HSE06 hybrid DFT gives a pair made of substitutional La on the Al site and substitutional Hf on the Al site in sapphire (Al₂O₃) (charge +2, spin 1/2, about C1 symmetry, nucleus: O with 4 Al at 1.85 to 1.97 Å, 2.58 Å from the atom with the most spin) a PAW-sphere p spin population of the atom of 0.023 electrons.

PBEsol on HSE06 geometries predicts that a pair made of Cu at an interstitial site and substitutional S on the O site in monoclinic HfO₂ (charge +2, spin 1/2, on the O site with 3 Hf at a mean 2.08 Å, about C1 symmetry, nucleus: Cu with 3 O at 1.91 to 1.95 Å, 1 S at 2.25 Å and 2 Hf at 2.60 to 2.61 Å, part of the defect and with the most spin) (remark: transition-metal guests' couplings missed their lab check; much of the isotropic part may be the PAW potential's error; the orbital term is left out, and may be large) has a copper-63 isotropic hyperfine parameter of -212 MHz.

r2SCAN meta-GGA predicts that an O atom (bonded to 4 In; 3.90 Å from the defect) at interstitial H (charge -1; as a hydroxyl; nearest metals In at 2.7 Å, In at 2.7 Å, In at 2.9 Å, In at 3.3 Å and In at 3.3 Å) in a-InZnO (In:Zn = 5:1) (remark: not checked against measurements; a learned potential made the glass; metals trap two of the electrons, and in HSE06 such forms are almost never as stable as charge +1; includes a lasting rearrangement of the glass; without the cell's charged background, about 0.2 eV higher per unit of positive charge; with the core hole its sign may differ) has an initial-state O 1s binding energy relative to the average for oxygen in the defect-free film of 0.17 eV and an initial-state O 1s core-level shift (CLS) from the same atom's binding energy in the pristine structure of 0.08 eV.

r²SCAN on HSE06 geometries gives a pair made of substitutional Ta on the Zr site and substitutional Al on the Zr site in monoclinic ZrO₂ (P2₁/c) (charge +1, spin 1/2, about C1 symmetry, nucleus: O with 1 Al at 2.07 Å and 2 Zr at 2.31 to 2.36 Å, with the most spin) (remark: a lower, rearranged state exists) a ¹⁷O quadrupole coupling constant of -13.1 MHz and a ∫(ρ↑ − ρ↓) dV over the atom's Voronoi cell of 0.804 electrons.

PBE0-D3(BJ)//ωB97X-D3(BJ) gives gaseous YCl3(NCMe) (name: (acetonitrile)trichloroyttrium) (remark: not checked against measurements) an adiabatic EA with rearrangement of the anion of 1.55 eV and a vertical detachment energy of the rearranged anion of 3.54 eV.

r²SCAN+rVV10 gives the band of the antisymmetric C-H stretch of CH3 bonded to C (6 modes per cell) at the reacting site after the step O-HfCl3* + tBuOH → O-HfCl2(OtBu)* + HCl (earlier: HfCl4 binds at O-H and loses Cl as HCl) on α-cristobalite SiO2(101) with 4.9 single silanols per nm² (1.6 nm² cell) (remark: such values missed their lab check in r2SCAN+rVV10; the product may have lower forms) an intensity-weighted harmonic frequency ΣI_iω_i/ΣI_i of 3100 cm^-1, a band position with Morse anharmonic correction of 2973 cm^-1 and a harmonic wavenumber ν̃ of the deuterated analogue (D instead of H) of 2296 cm^-1.

r²SCAN+rVV10//rev-vdW-DF2 gives CH₃CCH₃(ads) → CH₃CCH₂(ads) + H(ads) on Al-terminated Ni₂Al₃(101̄1) (remark: not checked against measurements) a reaction energy with each species adsorbed separately of -0.04 eV.

r²SCAN molecular dynamics gives the Se primary knock-on atom (PKA) in WSe₂ (2H phase, PKA bonded to 3 W atoms, 150-atom cell at 0 K, r2SCAN+rVV10 lattice constants, PKA launched ~3° off [0001̄] and 128° from the vector to a bonded neighbour, aimed 0.2 Å wide of the W atom 4.9 Å in front) a peak kinetic energy of any non-PKA atom (6.91 eV recoil) of 1.2 eV, a peak kinetic energy of any non-PKA atom (8.29 eV recoil) of 1.4 eV, a peak kinetic energy of any non-PKA atom (9.95 eV recoil) of 1.3 eV, a peak kinetic energy of any non-PKA atom (11.9 eV recoil) of 0.9 eV, a peak kinetic energy of any non-PKA atom (14.3 eV recoil) of 1.2 eV and a peak kinetic energy of any non-PKA atom (17.2 eV recoil) of 1.9 eV.

ωB97M-V/SMD//B3LYP-D4 gives the first transition state in the aqueous cleavage of the Ge-O bond of Ge(GeH3)3-OH (a cluster model of germanium) by acid hydrolysis with H3O⁺ (3 further explicit waters, etchant at 1 mol/L, associative path; at this point: Ge-O forms and H transfer) a Wiberg bond order (WBO) of the germanium–oxygen bond to the leaving group of 0.56, an IAO-derived charge of the germanium center of 0.39 e, a partial charge on the leaving oxygen from intrinsic atomic orbital analysis of -0.73 e and a Wiberg index of the developing Ge···O bond of 0.09.

HSE06 hybrid DFT gives Fe on Ga's site next to Sc on Ga's site in wurtzite GaN (P63mc) (charge +1, spin 2, about C1 symmetry, nucleus: Ga with 4 N at 1.93 to 1.99 Å, 3.19 Å from the atom with the most spin) (remark: the isotropic part lacks core polarization) a smallest-magnitude principal value of the ⁶⁹Ga hyperfine tensor of 15.0 MHz, an intermediate-magnitude principal value of the ⁶⁹Ga hyperfine tensor of 15.7 MHz and a largest-magnitude principal value of the ⁶⁹Ga hyperfine tensor of 19.6 MHz.

PBE0-D3(BJ) on r²SCAN+rVV10 geometries gives the reaction Zn-O + HF → Zn-F + H-O of one molecule with one Zn-O bond in amorphous phase of Zn₂SiO₄ (at one 2.04 Å bond chosen for a low-lying TS, where the attacked Zn has 5 O neighbors and the leaving O has 1 Si and 2 Zn, at 104° and 125° to the bond) (remark: the same calculation in r2SCAN+rVV10 missed its lab check on reaction energies; a learned potential made the glass; other bonds change too; the search is unsure in glasses with a metal; the molecule falls apart with no barrier) an overall reaction energy from the free gas molecule and guest-free glass to the product (negative if downhill) of -0.87 eV.

PBEsol on r²SCAN geometries predicts that Cl substituting for N at the cation-centred (111) coherent twin boundary in ZrN (Fm3̄m) (remark: not checked against measurements; the reference site may not be converged) has a segregation energy at the site closest to the fault plane (negative = bound) of -0.153 eV.